Calculated properties

compound & space group & functional & result \\
\hline
Na3Bi2MnSe6 & P-1 & r²SCAN+rVV10 & effective density of states in the valence band at 300 K 3.4e+19 cm^-3; energy separation to the next valence band of the same spin 0.11 eV; energy separation between the spin-up and spin-down valence-band maxima 0.07 eV \\
DyNi4P2 & P42/mnm & DFT-r2SCAN & σ$_{abs}$/V for a small spherical nanoparticle in water at λ = 400–700 nm 21 μm²/μm³; σ$_{abs}$/V for a small spherical nanoparticle in water at λ = 700–1350 nm 6.4 μm²/μm³ \\
Y3Au2Zn9 & Immm & DFT-r2SCAN & imaginary part of the interband dielectric function at 3 eV 9.7; imaginary part of the interband dielectric function at 5 eV 7.8 \\
VCdRbBr$_{6}$ & C2 & DFT-HSE06 & calculated smallest direct gap 2.79 eV \\